DFT results

VCo3S4 (P-43m, No. 215) / DFT (r2SCAN) (remark: without LO-TO splitting) / highest zone-center phonon: 472 cm⁻¹
MgAg2SnTe4 (I-4), +1.2% uniaxial strain along [100] / DFT (r2SCAN) / volume: 34 Å³ per atom